First-principles data

With HSE06 ΔSCF on r²SCAN+rVV10 geometries, we obtain for a surface Hf atom (bonded to 6 O, and to I of the adsorbate; 3.1 Å below the adsorbate-free surface's top heavy atom) beside intact adsorbed TiI4 on am-HfO2 with a surface OH concentration of 6.7 per nm² (θ = 0.84 nm⁻²) (remark: its lab check passed, but had no case like this; one small patch, and a learned potential made the glass; less sure for a transition metal in a compound) a Hf 4f7/2 core-level shift with respect to the substrate line of 0.39 eV.